Simulation summary

monoclinic Ag1 Co2 O4 (P2/m) by r2SCAN+U -> calculated smallest direct gap 0.61 eV
cubic Cu3 Fe4 Nd1 O12 (Im-3) by r2SCAN+U -> formation energy per atom -1.62 eV atom⁻¹